Computed values

Calculations on HfThBr8 (space group No. 119) with r²SCAN+rVV10 yield a net moment of 0.0 μB per atom.
Calculations on HfPrAs (space group No. 129) with r²SCAN+rVV10 (remark: 4f levels left out) yield a calculated band gap of 0.0 eV.
Calculations on AgNaF3 (space group No. 9) with DFT-HSE06 yield a calculated least direct gap of 2.54 eV and a density of 4.18 g/cm³.
Calculations on Cs2Sn2Se5 (space group C2) with DFT-HSE06 yield a calculated band gap of 2.2 eV.
With DFT-PBE, we obtain for GaPbTlF6 (space group No. 143) a volume of 16 Å³ per atom.
With r²SCAN+U, we obtain for VCuLiF7 (space group No. 5) a calculated band gap of 0.6 eV.
Calculations on Ba2OI2 (space group No. 72) with DFT-r2SCAN yield an energy of formation of -2.5 eV per atom.
With DFT-PBE, we obtain for Be4RhB (space group No. 160) a density of 5.07 g/cm³, an energy above competing phases of -38 meV/atom, a cohesive energy of 4.86 eV/atom and a states at Fermi level of 0.02 per eV per atom.
With DFT-r2SCAN, we obtain for KNaPdC2 (space group P3m1) a density of 2.99 g/cm³, an energy above competing phases of 63 meV/atom and a cohesive energy of 4.26 eV/atom.
Calculations on LuTe (space group P-6m2) (no spin) with DFT-r2SCAN yield an energy of formation of -1.3 eV per atom.
With HSE06+D3, we obtain for LuTlO2 (space group No. 166) an energy of formation of -2.4 eV per atom.
Calculations on K3Mn3Br4Cl8 (space group P-1) with DFT-PBE yield a density of 2.68 g/cm³, an energy above competing phases of 13 meV/atom and a cohesive energy of 2.99 eV/atom.
With DFT-r2SCAN, we obtain for Fe2N2H6S3 (space group No. 155) a volume of 15 Å³ per atom.
With HSEsol, we obtain for Pb2RbClF4 (space group No. 99) a calculated least direct gap of 5.16 eV, a density of 6.23 g/cm³ and an energy above competing phases of 19 meV/atom.
Calculations on Nb2Zr3Ca4F30 (space group No. 12) with PBE0 yield a volume of 20 Å³ per atom.
When ZrO2 (phase not stated) is measured, the formation enthalpy is -258.2 kcal/mol (298 K). With DFT-PBE, we obtain for rutile-type ZrO2 (space group P42/mnm) an energy of formation of -3.4 eV per atom.
Calculations on OsFeO4 (space group No. 13) with r²SCAN+U yield a shear modulus of 99 GPa and a Young's modulus of 257 GPa.
With DFT-r2SCAN, we obtain for Pt2KS3 (space group No. 166) an electronic permittivity by r2SCAN of 7.69.
Calculations on CrNd2N2S (space group No. 59) with r²SCAN linear response, mean field yield a mean-field Néel temperature by linear response of 1039 K.
Calculations on Ba2PdH4 (space group P3m1) with r²SCANh yield a calculated band gap of 0.9 eV.
Calculations on IrK2O3 (space group No. 71) with DFT-r2SCAN yield an energy of formation of -1.3 eV per atom.
With DD-RSH-CAM with spin-orbit coupling, we obtain for thorium oxysulfide (space group No. 129) a calculated excess of the least direct gap over the band gap by DD-RSH-CAM of 0.00 eV.
Calculations on Fe5GeTe2 (space group No. 8) with r²SCAN+rVV10 yield a density of 7.04 g/cm³, an energy above competing phases of 80 meV/atom, a cohesive energy of 4.23 eV/atom and a states at Fermi level of 0.32 per eV per atom.
Calculations on Ca6Co9Ni4Sb (space group I4/mcm) with DFT-r2SCAN yield a largest atomic moment of 1.95 μB, a magnetisation of 0.56 T, a size of the spin polarisation at Fermi level of 57 % and a lead of parallel spins over the best other order of 11 meV per magnetic atom.